Computed values

Hf2ZrSe3Te3 (P31m); HSE06+D3(BJ) (remark: doubtful: it includes the strain energy of another functional's geometry); enthalpy of mixing ΔH_mix from the P3m1 end members ZrSeTe and HfSeTe: 0.133 meV/atom